DFT results

Q: What does DFT-r2SCAN give for Pd4Ca3Si4 (space group Immm)?
A: The mean Ca Bader volume is 13.6 Å^3, the mean Pd Bader volume is 23.5 Å^3 and the mean Si Bader volume is 19.3 Å^3.